First-principles data

amorphous InGaZnO4 of low density (4.75 g/cm³), O atom (bonded to 2 In and 1 Zn; 3.50 Å from the defect) at interstitial H (charge -1; as a hydroxyl; nearest metals In at 2.6 Å, Zn at 2.7 Å, In at 2.7 Å, Ga at 3.0 Å and Ga at 3.1 Å) by r²SCAN (remark: such values missed their lab check; a learned potential made the glass; metals trap two of the electrons, and in HSE06 such forms are almost never as stable as charge +1) → C_Q (e²qQ/h) of ¹⁷O 4.67 MHz, asymmetry ηQ of the quadrupole coupling tensor 0.67